an individual rhodium atom adsorbed on W(110) bearing a (2×1) adlayer of oxygen in threefold-coordinated hollows at half-monolayer coverage was studied in transition-state theory on RPBE with r²SCAN+rVV10's prefactor (remark: the same calculation in r2SCAN+rVV10 missed its lab check on barriers; the adatom is metastable, as it's lower once it enters or rearranges the surface; the prefactor is assumed, and may be tenfold off), where its hopping rate per path in the second easiest direction at 25 °C equals 5.7e-21 s⁻¹, its hopping rate per path in the second easiest direction at 100 °C equals 2.1e-14 s⁻¹, its hopping rate per path in the second easiest direction at 250 °C equals 6.4e-07 s⁻¹ and its hopping rate per path in the second easiest direction at 400 °C equals 0.0090 s⁻¹. Within transition-state theory on r²SCAN+rVV10, a P monomer on bare InP(110) (remark: this method missed its lab check on barriers) is found to have a hopping rate per path in the second easiest direction at 25 °C of 0.0019 s⁻¹, a hopping rate per path in the second easiest direction at 100 °C of 2.8 s⁻¹, a hopping rate per path in the second easiest direction at 250 °C of 11000 s⁻¹ and a hopping rate per path in the second easiest direction at 400 °C of 1.1e+06 s⁻¹. a Si monomer on bare AlN(10-10) was studied in transition-state theory on rev-vdW-DF2 with r²SCAN+rVV10's prefactor (remark: the same calculation in r2SCAN+rVV10 missed its lab check on barriers), where its hopping rate per path in the second easiest direction at 25 °C equals 2.5e-20 s⁻¹, its hopping rate per path in the second easiest direction at 100 °C equals 9.5e-14 s⁻¹, its hopping rate per path in the second easiest direction at 250 °C equals 3e-06 s⁻¹ and its hopping rate per path in the second easiest direction at 400 °C equals 0.043 s⁻¹. one Mo atom adsorbed on the Cu(110) slab with an applied equibiaxial tensile strain of 3% was studied in transition-state theory on RPBE with r²SCAN+rVV10's prefactor (remark: not checked against measurements; the adatom is metastable, as it's lower once it enters or rearranges the surface), where its hopping rate per path in the second easiest direction at 25 °C equals 9.9e-09 s⁻¹, its hopping rate per path in the second easiest direction at 100 °C equals 0.00013 s⁻¹, its hopping rate per path in the second easiest direction at 250 °C equals 6.0 s⁻¹ and its hopping rate per path in the second easiest direction at 400 °C equals 2400 s⁻¹. a single Cu adatom on Pd(110) was studied in transition-state theory on r²SCAN+rVV10 with PBEsol's prefactor (remark: this method missed its lab check on barriers; the slab's magnetism may be an artefact), where its hopping rate per path in the second easiest direction at 25 °C equals 2.1e-11 s⁻¹, its hopping rate per path in the second easiest direction at 100 °C equals 9.8e-07 s⁻¹, its hopping rate per path in the second easiest direction at 250 °C equals 0.21 s⁻¹ and its hopping rate per path in the second easiest direction at 400 °C equals 180 s⁻¹. an isolated Ag adatom on H-terminated Si(100)-(2×1) (one H per dimer atom) was studied in transition-state theory on PBEsol with r²SCAN+rVV10's prefactor (remark: the same calculation in r2SCAN+rVV10 missed its lab check on barriers; it lies within the top layers, so is no ordinary adatom), where its hopping rate per path in the second easiest direction at 25 °C equals 0.23 s⁻¹, its hopping rate per path in the second easiest direction at 100 °C equals 86 s⁻¹, its hopping rate per path in the second easiest direction at 250 °C equals 74000 s⁻¹ and its hopping rate per path in the second easiest direction at 400 °C equals 3.1e+06 s⁻¹. a Ni monomer on bare GaN(10-10) was studied in transition-state theory on PBEsol with r²SCAN+rVV10's prefactor (remark: the same calculation in r2SCAN+rVV10 missed its lab check on barriers; functionals disagree on its spin), where its hopping rate per path in the second easiest direction at 25 °C equals 2.4e-12 s⁻¹, its hopping rate per path in the second easiest direction at 100 °C equals 1.8e-07 s⁻¹, its hopping rate per path in the second easiest direction at 250 °C equals 0.068 s⁻¹ and its hopping rate per path in the second easiest direction at 400 °C equals 84 s⁻¹. a single Co adatom on bare GaAs(110) was studied in transition-state theory on r²SCAN+rVV10 (remark: this method missed its lab check on barriers; it lies within the top layers, so is no ordinary adatom; assumes that the spin changes freely along the path), where its hopping rate per path in the second easiest direction at 25 °C equals 2.9e-10 s⁻¹, its hopping rate per path in the second easiest direction at 100 °C equals 8.2e-06 s⁻¹, its hopping rate per path in the second easiest direction at 250 °C equals 0.98 s⁻¹ and its hopping rate per path in the second easiest direction at 400 °C equals 640 s⁻¹.